rev-vdW-DF2 predicts that the reaction CHCHCH* → C2H2* + CH* on Rh(100) (remark: this method missed its lab check) has an activation energy from the adsorbed reactant of 0.88 eV.

r2SCAN+rVV10//rev-vdW-DF2 predicts that the reaction IrCp(CO)2* → IrCp(CO)* + CO* on Ir(111) precovered with 5.6 CO per nm² (surface cell area 1.61 nm²) (remark: the same calculation in rev-vdW-DF2 missed its lab check on clean surfaces' barriers; an adsorbate's ring lies on the surface, and has nearly left its metal) has an activation energy from the adsorbed reactant of 0.20 eV.

RPBE//rev-vdW-DF2 gives RuOF4* → RuOF3* + F* on Ru(0001) precovered with 23.6 B/nm² (surface cell area 1.02 nm²) (remark: it may split as it lands; the layer has a lower arrangement that the search missed; the search may have missed a lower arrangement of the layer) an activation energy from the adsorbed reactant of 0.40 eV.

RPBE//rev-vdW-DF2 predicts that the dissociation of adsorbed HCOOH into adsorbed CHOH and O on (CH3)3CN-precovered Mo(110) (1.7 (CH3)3CN per nm²) (surface cell area 1.75 nm²) has an activation energy from the adsorbed reactant of 0.41 eV and an E_a of the reverse step, with the products adsorbed apart as the reference of 1.65 eV.